DFT results

Cr3Si-type Nb3Pt, r2SCAN structure; HSE (remark: the lattice has imaginary phonons at 295 K in one or more functionals); Fermi velocity averaged over the Fermi surface 2.99 ×10⁵ m/s
ScFeB4 (No. 55), r2SCAN structure, axes c < a < b; r²SCAN; Fermi velocity averaged over the Fermi surface 3.53 ×10⁵ m/s